{"compound": "HgZn3O4", "space_group": "P3m1", "method": "PBE", "density [g/cm³]": 7.019, "mean distance to the nearest neighbour [Å]": 2.018, "lattice constant a [Å]": 3.335, "lattice constant c [Å]": 11.32, "mean distance from the Hg site to its 4 nearest neighbours [Å]": 2.273}
{"compound": "Ga4PAs3", "space_group": "Pm", "system": "at 0.5 GPa", "method": "PBEsol", "longest distance from As to its first shell of neighbours [Å]": 2.455, "change in volume [%]": -0.673}
{"compound": "GaAl2As3", "space_group": "Imm2", "method": "PBEsol", "lattice constant a [Å]": 4.018, "lattice constant b [Å]": 12.04, "lattice constant c [Å]": 5.669, "density [g/cm³]": 4.220, "mean distance to the nearest neighbour [Å]": 2.456}
{"compound": "ZnCd3S4", "space_group": "Pm", "system": "ordered, space group P1, 42% unlike pairs", "method": "PBEsol+D3(BJ)", "remark": "doubtful: it includes the strain energy of another functional's geometry", "formation energy [eV per atom]": -0.70}